First-principles data

1. BN (P-6m2): rev-vdW-DF2 shortest B-B distance 2.510 Å, shortest B-N distance 1.449 Å, shortest N-N distance 2.510 Å
2. a-InGaZnO4 (cooling rate 270 K/ps), metal with a share of the trapped electrons at an O vacancy holding one H (charge -1; with two electrons trapped on metals): LAK on r²SCAN geometries (remark: such values missed their lab check; a learned potential made the glass; most sites may ionize in a larger cell; most sites include a lasting rearrangement of the glass; most sites are probably less stable than at charge +1) size of the quadrupole coupling C_Q of ⁶⁷Zn (mean over 9 sites where that is Zn) 23.9 MHz, size of the quadrupole coupling C_Q of ⁶⁷Zn (lowest of 9 sites where that is Zn) 14.8 MHz, size of the quadrupole coupling C_Q of ⁶⁷Zn (highest of 9 sites where that is Zn) 44.3 MHz, scatter (1σ) of the size of the quadrupole coupling C_Q of ⁶⁷Zn (over 9 sites where that is Zn) 10.2 MHz
3. product complex of the gas-phase reaction Al(CH3CH(CH3)O)(CH3)2 + Si(OCH3)(OSiH3)3 → Al(CH3O)(CH3)2 + Si(OSiH3)3(OCH(CH3)2), singlet; second reactant: a molecular model of a methoxy group; surface modeled: silica: PW6B95-D3(BJ)//ωB97X-D3(BJ) (remark: not checked against measurements) enthalpy at 298 K relative to the separated reactants -113.1 kJ/mol
4. a-InGaZnO (In:Ga:Zn = 3:1:2), O atom (bonded to 1 In, 2 Ga and 1 Zn; 3.11 Å from the defect) at an O vacancy holding one H (charge -1; as H on metal; the missing O was bonded to 2 In and 1 Ga; nearest metals In at 2.0 Å, In at 2.3 Å, Ga at 2.4 Å, Ga at 3.0 Å and Zn at 3.5 Å): r2SCAN (remark: such values missed their lab check; a learned potential made the glass; metals trap two of the electrons, and in HSE06 such forms are almost never as stable as charge +1) quadrupole coupling C_Q of ¹⁷O -2.65 MHz, field-gradient asymmetry η 0.47